DFT results

1. C at the Nb Σ3 (111) symmetric tilt GB with [1-10] tilt axis (bcc), solute coverage of one atom per 0.76 nm²: RPBE (remark: only its sign in r2SCAN was checked against measurements; a lower structure of the clean boundary exists) Δ(2γ_int) per solute atom in the Rice-Wang model, solute at its most stable site on either fracture surface (negative = embrittling) 0.57 eV
2. interstitial B at the coincidence interface of Si-terminated CoSi2(111) with β-Si3N4(0001), A = 0.49 nm² per solute, coincidence lattice of 4:1 surface meshes, azimuthal rotation 0°, Si3N4 strained by -1.2% and -1.2%: r²SCAN (remark: this method missed its lab check; an idealized interface, with no sites tried inside the Si3N4; the fracture surfaces are metastable) Rice-Wang strengthening energy per solute atom (positive = strengthening, negative = embrittling), solute remaining on the CoSi2 surface -0.56 eV, ΔW_sep (solute on the CoSi2 fracture surface) -0.18 J/m²
3. Ti occupying an interfacial Si site in the coincidence-matched Si-terminated CoSi2(111)/Ta-terminated WC-type TaN(0001) heterostructure, A = 0.86 nm² per solute, coincidence lattice of 7:12 surface meshes, azimuthal rotation 10.9°, TaN strained by -2.2% and -2.2%: r²SCAN (remark: this method missed its lab check; an idealized interface, with no sites tried inside the TaN; the conductor would break within itself first) Rice-Wang strengthening energy per solute atom (positive = strengthening, negative = embrittling), solute remaining on the CoSi2 surface 0.29 eV, ΔW_sep (solute on the CoSi2 fracture surface) 0.05 J/m²
4. titanium at the Σ27 (115)[1-10] symmetric tilt boundary in face-centered cubic copper, solute coverage of one atom per 1.00 nm²: PBEsol (remark: only its sign in r2SCAN was checked against measurements) Δ(2γ_int) per solute atom in the Rice-Wang model, solute at its most stable site on either fracture surface (negative = embrittling) 0.23 eV
5. C substituting for Si at the coincidence interface of tetragonal MoSi2(110) with Ti-terminated TiN(111), A = 0.71 nm² per solute, coincidence lattice of 4:9 surface meshes, azimuthal rotation 0.1°, TiN strained by 0.9% and 0.6%: PBEsol (remark: the same calculation in r2SCAN missed its lab check; an idealized interface, with no sites tried inside the TiN; the conductor would break within itself first) Rice-Wang strengthening energy per solute atom (positive = strengthening, negative = embrittling), solute remaining on the TiN surface -0.46 eV
6. Al substituting for Si at the coincidence interface of B20 CoSi(001) with Ti-terminated TiN(111), one solute atom per 1.15 nm², matched at 6:15 surface cells, rotated by 0°, TiN strained by 1.5% and -2.4%: RPBE (remark: the same calculation in r2SCAN missed its lab check; an idealized interface, with no sites tried inside the TiN; the interface was relaxed in a higher electronic state; the conductor would break within itself first) Rice-Wang strengthening energy per solute atom (positive = strengthening, negative = embrittling), solute remaining on the TiN surface 2.31 eV
7. aluminum at the coincidence interface of iridium (111) with silicon-terminated 3C-SiC(111), A = 0.77 nm² per solute, coincidence lattice of 4:3 surface meshes, azimuthal rotation 30°, SiC strained by 1.9% and 1.9%: r²SCAN (remark: this method missed its lab check; an idealized interface, with no sites tried inside the SiC; the conductor would break within itself first; includes a transfer of charge that parted faces wouldn't have) Rice-Wang strengthening energy per solute atom (positive = strengthening, negative = embrittling), solute remaining on the SiC surface 0.71 eV, ΔW_sep (solute on the SiC fracture surface) 0.15 J/m²
8. interfacial Zr in the Ru(0001)/β-Si3N4(0001) coincidence-lattice supercell, A = 1.58 nm² per solute, coincidence lattice of 25:3 surface meshes, azimuthal rotation 30°, Si3N4 strained by 2.6% and 2.6%: PBEsol (remark: the same calculation in r2SCAN missed its lab check; an idealized interface, with no sites tried inside the Si3N4) solute-induced change in the work of separation per solute atom in the Rice-Wang model, solute on the Ru side after fracture (negative = embrittling) 0.78 eV